DFT results

* In2BAs3 (space group P3m1): DFT-PBEsol formation energy 0.2 eV per atom
* Ag5GaTa2 (space group P-4m2): DFT-PBE (remark: doubtful: the cell and its end members may not have kept one structure) energy of mixing from TaGa3 and TaAg3 in the I4/mmm structure 16.89 meV/atom
* Ga2In2S3Se (space group P3m1), neutral missing gallium atom (site 1 of 2), 32-atom simulation cell, +1.5% equibiaxial strain parallel to (0001): PBE+D3(BJ) (remark: doubtful) net spin moment of the cell 0.333 μB, largest spin moment on one atom 0.022 μB
* Ir3Mo (space group Pm-3m), (111) facet, 8.9-Å-thick slab: LDA (VWN) (remark: doubtful: it includes the strain energy of another functional's geometry) surface energy 2.8 J/m²
* Y2C (yttrium hypocarbide), (11-20)-oriented film, approximately 7 Å thick: DFT (r2SCAN) theoretical band gap 0.0 eV
* SnGe3 (space group R3m), (11-20) facet, 8.5 Å thick hydrogen-passivated film: DFT-PBE ionization energy 4.5 eV
* VMoS4 (space group P-6m2): r2SCAN+D3(BJ) density of states within about 0.4 eV of the Fermi level 0.157 states/eV per atom, spin polarisation near the Fermi level -36.11 %, largest spin moment on one atom 0.845 μB
* Al2Sc3InN6 (space group Cm): DFT (r2SCAN) theoretical band gap 2.8 eV
* Al7Te10 (space group R32): PBE+D3(BJ) theoretical widest gap near the Fermi level 1.475 eV, theoretical gap between filled and empty levels 1.475 eV
* Se (space group P3121), Sb substituting for Se, 1 in 27: PBE+D3(BJ) lattice constant a 4.054 Å, lattice constant c 5.143 Å, mean distance from the doped site to its 2 nearest neighbours 2.662 Å, change in volume per atom -0.463 %
* In2SeS (space group R3m), ultrathin sheet, 4L: HSE06@PBE theoretical smallest direct gap 1.390 eV
* HSnPO3 (space group Cc): HSE06@PBE theoretical smallest direct gap 4.556 eV
* SnZnSi2O7 (space group C2), germanium substituting for silicon, 1 out of 6: PBE+D3 (remark: doubtful: it includes the strain energy of another functional's geometry) substitution energy 3.6 eV
* rock-salt lead monoselenide, gallium substituting for lead, 1 out of 16: PET-OMat-S (machine-learned potential) substitution energy 0.8 eV
* AuLa (space group Cmcm), (010) facet, 17.0-Å-thick slab: revPBE surface energy 0.9 J/m²
* SnZrGeSi3N8 (space group R3m): DFT (r2SCAN) lattice constant a 5.827 Å, lattice constant c 14.71 Å
* MoSi2C3 (space group P3m1), neutral missing carbon atom (site 5 of 6), 48-atom supercell: DFT (r2SCAN) density of states within about 0.4 eV of the Fermi level 0.246 states/eV per atom
* Pt (platinum) (space group Fm-3m), (001) facet, 6.0-Å-thick slab: DFT-PBE work function 5.7 eV; vs experimental value: Pt (Fm-3m): work function 5.65 eV (thermionic)
* Ca3MgF8 (space group Pm-3m): DFT (r2SCAN) (remark: doubtful: the cell and its end members may not have kept one structure) energy of mixing from CaF2 and MgF2 in the Fm-3m structure 36.26 meV/atom
* Zn2SO (space group P-4m2): DFT-PBE volume 16 Å³ per atom
* NiPdSi2 (space group Pmc2_1), (010) facet, 17.8-Å-thick slab: DFT-PBE mean distance to the nearest neighbour 2.348 Å, distance between the film's outermost nuclei 16.59 Å, shortest distance between two atoms 2.309 Å
* Cu2Ni (space group Immm), (100) facet, 5.0-Å-thick slab: PET-OMat-S (machine-learned potential) surface energy 2.0 J/m²
* Pt2YSi2 (space group P4/nmm), neutral platinum on the silicon site (5-fold site), 30-atom supercell, referenced to the pure elements: DFT-PBEsol formation energy 1.9 eV
* VSe2 (space group P-3m1): r2SCAN+D3(BJ) volume 20 Å³ per atom
* rock-salt NaCl (space group Fm-3m): GW (G₀W₀@PBE) theoretical band gap 7.8 eV; vs experimental value: band gap 9.1 eV
* Sb2Cl3I3 (space group P31m): PBE+D3(BJ) static dielectric constant 23
* HfTi2ZrO8 (space group Amm2): PET-MAD-S 1.6 (machine-learned potential) (remark: doubtful: the cell and its end members may not have kept one structure) energy of mixing from Hf3ZrO8 and Ti3ZrO8 in the Amm2 structure 49.84 meV/atom
* Be2Na2O3 (space group P2_1/c), silver substituting for sodium, 1 out of 8: DFT-PBEsol theoretical widest gap near the Fermi level 3.061 eV, theoretical gap between filled and empty levels 3.061 eV
* HfTiSi2, (010) film, about 10 Å thick (on the ordered crystal's own axes), with Zr for the outermost Hf: DFT-PBE mean distance to the nearest neighbour 2.519 Å, height between the outermost atoms 9.313 Å, distance from a replaced site to the nearest atom of the rest of the film 2.594 Å
* AlScN2 (space group P3m1), (11-20) facet, 6.7-Å-thick slab: PET-OMAD-S (machine-learned potential) surface energy 1.5 J/m²
* HfTlAlBi2 (space group P-4m2), Ge substituting for Bi, 1 in 10: AM05 density of states within about 0.4 eV of the Fermi level 0.638 states/eV per atom
* RuO2 (ruthenia) (space group P4_2/mnm), neutral oxygen self-interstitial, Ru-rich environment, 24 atoms per supercell: DFT-PBEsol formation energy 4.6 eV